DFT results

r2SCAN+U gives Mg4Mn9O13 (space group R3m) a theoretical band gap of 2.40 eV.

HSE gives Ti10BaO20 (space group P-1) a theoretical band gap of 1.21 eV.

HSE gives CaNb2O(P4O13)(P2O7) (space group C2/m) a theoretical band gap of 4.05 eV.

r²SCAN gives Nb4C2SbAs (space group P-6m2) a theoretical band gap of 0.00 eV.

HSE predicts that BaCrN3 (space group P21/m) has a theoretical band gap of 0.00 eV.

HSE predicts that Ti2LiNa3F12 (space group P-421c) has a theoretical band gap of 7.22 eV.

r2SCAN+rVV10 gives ThCdBa2S5 (space group Cmc21) a theoretical band gap of 2.13 eV.

r²SCAN gives Y4HfP5 (space group I4/mmm) a theoretical band gap of 0.00 eV.

HSE predicts that Y3La2N4 (space group C2/m) has a theoretical band gap of 0.00 eV.

HSE gives V5MnCl12 (space group C2/m) a theoretical band gap of 3.94 eV.

HSE predicts that C14H16N2NiO6 (space group P21/c) has a theoretical band gap of 4.16 eV.

HSE predicts that pyrochlore Ir2La2O7 has a theoretical band gap of 0.63 eV.

HSE gives MoSr2Li3O6 (space group C2/m) a theoretical band gap of 1.85 eV.

HSE predicts that ordered Hf0.5Ti0.5N (space group P4/mmm) has a theoretical band gap of 0.00 eV.

HSE predicts that InGeTaO6 (space group P-31c) has a theoretical band gap of 4.76 eV.

r²SCAN predicts that Ga2Pt6La3 (space group Im-3m) has a theoretical band gap of 0.00 eV.

HSE gives AcLa2K3Se6 (space group C2/m) a theoretical band gap of 3.09 eV.

HSE gives MoW2Te2S4 (space group P3m1) a theoretical band gap of 0.15 eV.

r²SCAN predicts that Ni6MgY12 (space group Im-3) has a theoretical band gap of 0.00 eV.

HSE gives Mn2TlRb3Cl9 (space group P-3m1) a theoretical band gap of 0.19 eV.

HSE gives SnPuRa2O6 (space group Fm-3m) a theoretical band gap of 3.30 eV.

HSE gives Nb2MgRa3O9 (space group P-3m1) a theoretical band gap of 4.30 eV.

r2SCAN+U predicts that AgNi2AuO4 (space group P-6m2) has a theoretical band gap of 0.00 eV.

HSE gives C6H12CuN2O4 (space group P21/c) a theoretical band gap of 4.12 eV.